Computed values

Formula & Space group & Case & Functional & Remark & Result \\
\hline
CaMn$_4$Al$_8$ & I4/mmm, no. 139 & Ni substituting for Mn (Ni$_{\mathrm{Mn}}$), 12.5% Ni & DFT (r2SCAN) & doubtful: the cells may be in different spin or electronic states, so their differences needn't come from the stated change & doped-site bond distance d$_{avg}$, averaged over the 10 nearest neighbours 2.603 Å \\
tetragonal BaO$_2$ & - & Hf substituting for Ba (Hf$_{\mathrm{Ba}}$), 1 in 16 & DFT (r2SCAN) & doubtful: the cells may differ in a second way, such as a distortion that only some of them made, so their differences needn't come from the stated change & doped-site bond distance d$_{avg}$, averaged over the 10 nearest neighbours 2.527 Å \\
TlSe-type InGaTe2 & I4/mcm & Si substituting for In, 1 in 8 & DFT (r2SCAN) & doubtful: the cell's symmetry or starting geometry may have kept it from a lower structure & doped-site bond distance d$_{avg}$, averaged over the 10 nearest neighbours 3.435 Å; lattice volume change on a per-atom basis -1.890 % \\
In$_5$Al & Fmmm, no. 69 & Ge substituting for Al (Ge$_{\mathrm{Al}}$), 1 in 4 & DFT (r2SCAN) & doubtful: the cells may differ in a second way, such as a distortion that only some of them made, so their differences needn't come from the stated change & doped-site bond distance d$_{avg}$, averaged over the 10 nearest neighbours 3.055 Å; lattice volume change on a per-atom basis 0.501 % \\